Within HSE06, interstitial Ru in monoclinic HfO2 (space group P21/c) (net spin 1 μB at charge -1 and 0 μB at charge -2) (remark: one charge is never the lowest (negative U); the host also self-traps holes; such energies were too low in their lab check) is found to have a photon energy of vertical emission on hole capture at charge -2, if radiative of 3.77 eV and a vertical optical ionization energy, hole to the valence band, initial charge state -1 of 5.69 eV.